| Crystal | Space group | System | Theory | Volume per atom [Å^3/atom] |
|---|---|---|---|---|
| MgIn2HfO6 | R3 | -3% uniaxial strain along [11-20] | hybrid DFT (HSE06) | 12 |